Calculated properties

When YCuAs₂ (space group I4/mmm) is calculated with GAM (remark: doubtful: it includes the strain energy of another functional's geometry), the E_f is -0.41 eV per atom.
When In₃GaSb₂As₂ (space group Amm2) is calculated with HSE06, the E_f is -0.22 eV per atom.
When TaMoNiAl (space group F4̄3m) is calculated with LDA (remark: doubtful: it includes the strain energy of another functional's geometry), the E_f is -0.14 eV per atom.
We ran PET-OMat-S (machine-learned potential) on InGaSe₃ (space group Cc) and found that its E_f is -0.55 eV per atom.
We ran AM05 on Ti₂TaNbCo₄Al₄ (space group Cm) (remark: doubtful: it includes the strain energy of another functional's geometry) and found that its E_f is -0.33 eV per atom.
We ran r²SCAN+D3(BJ)-ATM on a free-standing 2D crystal of Cu₂HfSe₃ (space group P2₁/m) (1 ML) and found that its E_f is -0.75 eV per atom.
When Lu₈O₈H₅F₃ (space group R3m) is calculated with SevenNet-l3i5 (machine-learned potential), the E_f is -2.90 eV per atom.
Measurements on Al3Ni2 (P-3m1) find a formation enthalpy of -282.4 kJ/mol (hexagonal, 298 K). When δ-Al₃Ni₂ (space group P3̄m1) is calculated with LDA (remark: doubtful: it includes the strain energy of another functional's geometry), the E_f is -0.66 eV per atom.
We ran HSE06 on InAlPSb (space group P222₁) and found that its E_f is -0.32 eV per atom.
We ran r2SCAN on Mo2SeTe3 (space group C2/m) (remark: doubtful: it includes the strain energy of another functional's geometry) and found that its E_f is -0.40 eV per atom.
When Pt6Ni5P (space group Immm) is calculated with PBEsol, the E_f is -0.13 eV per atom.
We ran HSE06 on Au2Zn2In (space group I4/mmm) (remark: doubtful: it includes the strain energy of another functional's geometry) and found that its E_f is -0.17 eV per atom.
When V₂W₃Sn (space group Cmmm) is calculated with PBEsol, the E_f is 0.20 eV per atom.
We ran PET-MAD-S 1.6 (machine-learned potential) on Sc4C2Bi (space group R-3m) and found that its E_f is -0.69 eV per atom.
We ran r2SCAN on Pt₃S₄Te₂ (space group C2/m) (remark: doubtful: it includes the strain energy of another functional's geometry) and found that its E_f is -0.39 eV per atom.
When BaZnAlSi2 (space group I-4m2) is calculated with r2SCAN, the E_f is -0.29 eV per atom.
When La₂Hf₃O₉ (space group I23) is calculated with PBEsol, the E_f is -3.40 eV per atom.
When Mg₂ZrRh (space group I4/mmm) is calculated with r²SCAN+SOC (remark: doubtful: it includes the strain energy of another functional's geometry), the E_f is -0.38 eV per atom.
When Ag₂CdSnS₃Se (space group Cm) is calculated with PBEsol, the E_f is -0.34 eV per atom.
We ran r2SCAN on Cs₂LiCrBr₆ (space group P3̄m1) and found that its E_f is -1.77 eV per atom.
When Sr₂TiNbB₈ (space group Immm) is calculated with TM (remark: doubtful: it includes the strain energy of another functional's geometry), the E_f is -0.47 eV per atom.
When VMo2 (space group Cmcm) is calculated with PET-MAD-S 1.6 (machine-learned potential), the E_f is -0.13 eV per atom.
We ran BEEF-vdW on Sc3Ru2Co (space group Cmmm) (remark: doubtful: it includes the strain energy of another functional's geometry) and found that its E_f is -0.50 eV per atom.
As measured, ZnAl2O4 (cubic, Fd-3m) has a formation enthalpy of -2071.1 kJ/mol (298 K). When zinc aluminate (space group Cmcm) is calculated with SevenNet-0+D3(BJ) (machine-learned potential), the E_f is -2.58 eV per atom.
We ran PBEsol on WSTe (space group F4̄3m) and found that its E_f is -0.44 eV per atom.
When HfGe₆C₇ (space group Imm2) is calculated with PBEsol, the E_f is 0.35 eV per atom.
When Mg3RhPt2 (space group P-3m1) is calculated with r2SCAN, the E_f is -0.80 eV per atom.
We ran HSE06 on hexagonal yttrium indium oxide (space group P6₃cm) and found that its E_f is -2.69 eV per atom.
We ran LDA on CdHg₄SeTe₄ (space group P1) (remark: doubtful: it includes the strain energy of another functional's geometry) and found that its E_f is -0.20 eV per atom.
When titanium monotelluride (space group Pnma) is calculated with r2SCAN, the E_f is -0.77 eV per atom.
When SrCaZnAs2 (space group Cmc21) is calculated with HSE06, the E_f is -1.13 eV per atom.
We ran SevenNet-l3i5+D3(BJ) (machine-learned potential) on Sb₂SeTe₂ (space group C2/m) and found that its E_f is -0.19 eV per atom.